Calculated properties

Formula, Symmetry, Method, Magnetic moment per atom [μB per atom]
Cu2Au4O3, R-3m, DFT (r2SCAN), 0.00